First-principles data

CaZn4Te5 (space group I-4m2)
functional: PET-OMAD-S (machine-learned potential)
remark: doubtful: the cell is unstable against strain in DFT
C11: 70.29 GPa
C12: 19.30 GPa
C13: 35.66 GPa
C33: 64.28 GPa
C44: -94.20 GPa

LaZnGa3 (space group #107)
functional: PET-OMAD-S (machine-learned potential)
C11: 90.54 GPa
C12: 62.51 GPa
C13: 48.04 GPa
C33: 116.6 GPa
C44: -2.25 GPa

Ti2W2GeSi (space group #99)
functional: DFT-PBEsol
remark: doubtful: the cell is unstable against strain in DFT
C11: 198.1 GPa
C12: 274.4 GPa
C13: 100.9 GPa
C33: 377.5 GPa
C44: 53.26 GPa

Rb2TaNbO6 (space group R3m)
functional: PET-OMAD-S (machine-learned potential)
C11: 221.3 GPa
C12: 84.81 GPa
C13: 49.56 GPa
C33: 232.9 GPa
C44: 28.79 GPa

Cs3InCl6 (space group R-3)
functional: PET-OMAD-S (machine-learned potential)
C11: 23.95 GPa
C12: 14.82 GPa
C13: 9.01 GPa
C33: 14.53 GPa
C44: 3.09 GPa
highest Γ-point phonon frequency of the simulation cell: 264.8 1/cm

RuPtGaGe (space group #216)
functional: MACE-MPA-0 (machine-learned potential)
remark: doubtful: the cell is unstable against strain in DFT
C11: 180.8 GPa
C12: 196.4 GPa
C44: 19.69 GPa

BaSrCdMoO6 (space group #216)
functional: vdW-DF-C09
C11: 249.6 GPa
C12: 84.92 GPa
C44: -8.86 GPa

Ba2CuSeO6 (space group #225)
functional: PET-OMat-S (machine-learned potential)
remark: doubtful: the cell is unstable against strain in DFT
C11: 18.87 GPa
C12: 145.5 GPa
C44: 76.23 GPa

In2ZrTi (space group #99)
functional: PET-OMAD-S (machine-learned potential)
remark: doubtful: the cell is unstable against strain in DFT
C11: 132.4 GPa
C12: 32.35 GPa
C13: 54.97 GPa
C33: 110.3 GPa
C44: -335.9 GPa

Rb4AgH5 (space group #166)
functional: DFT-PBEsol
remark: doubtful: the cell is unstable against strain in DFT
C11: -33.23 GPa
C12: 72.84 GPa
C13: 11.99 GPa
C33: 41.93 GPa
C44: 13.59 GPa

GePb2C2Sn (space group #119)
functional: DFT-r2SCAN
remark: doubtful: the cell is unstable against strain in DFT
C11: 119.0 GPa
C12: 30.26 GPa
C13: 62.02 GPa
C33: 62.97 GPa
C44: -66.86 GPa

Au3N (space group #221)
functional: MACE-MPA-0 (machine-learned potential)
C11: 107.9 GPa
C12: 50.66 GPa
C44: -0.59 GPa

TiRhCuPb (space group #216)
functional: DFT-HSE06
remark: doubtful: the cell is unstable against strain in DFT
C11: 147.8 GPa
C12: 159.5 GPa
C44: 41.00 GPa

WNi3 (space group I4/mmm)
functional: EAM (force field)
C11: 211.0 GPa
C12: 292.8 GPa
C13: 171.0 GPa
C33: 216.5 GPa
C44: 101.8 GPa

CaBeZnTe3 (space group #156)
functional: DFT-PBEsol
remark: doubtful: the cell is unstable against strain in DFT
C11: 56.06 GPa
C12: 30.01 GPa
C13: 25.14 GPa
C33: 97.97 GPa
C44: -49.14 GPa

LaAgZnSb2 (space group #156)
functional: DFT-PBEsol
remark: doubtful: the cell is unstable against strain in DFT
C11: 105.4 GPa
C12: 44.04 GPa
C13: 43.01 GPa
C33: 93.00 GPa
C44: -27.70 GPa

TaZnPtNi (space group #119)
functional: PET-OMat-S (machine-learned potential)
C11: 208.5 GPa
C12: 213.9 GPa
C13: 169.3 GPa
C33: 275.4 GPa
C44: 66.21 GPa

Mg2HgPb (space group #225)
functional: PET-MAD-S 1.6 (machine-learned potential)
C11: 46.01 GPa
C12: 44.23 GPa
C44: -7.68 GPa

LiIrO2 (space group #166)
functional: MACE-MPA-0 (machine-learned potential)
C11: 151.9 GPa
C12: 136.1 GPa
C13: 81.42 GPa
C33: 209.1 GPa
C44: 29.30 GPa

PdNiSn (space group P4/nmm)
functional: PET-OMat-S (machine-learned potential)
remark: doubtful: the cell is unstable against strain in DFT
C11: 140.1 GPa
C12: 122.4 GPa
C13: 112.3 GPa
C33: 191.7 GPa
C44: -32.54 GPa

YTaSbO (space group P4/nmm)
functional: SevenNet-l3i5 (machine-learned potential)
C11: 141.4 GPa
C12: 143.8 GPa
C13: 84.02 GPa
C33: 77.98 GPa
C44: 48.85 GPa

SnPo (space group #216)
functional: PET-MAD-S 1.6 (machine-learned potential)
C11: 28.74 GPa
C12: 24.85 GPa
C44: -0.08 GPa

SrPtO3 (space group P63mc)
functional: PBEsol+U
C11: 103.0 GPa
C12: 31.89 GPa
C13: 29.86 GPa
C33: 269.8 GPa
C44: -0.93 GPa

TaO (space group #129)
functional: DFT-PBEsol
remark: doubtful: the cell is unstable against strain in DFT
C11: 442.5 GPa
C12: 324.7 GPa
C13: 175.8 GPa
C33: 343.9 GPa
C44: -87.07 GPa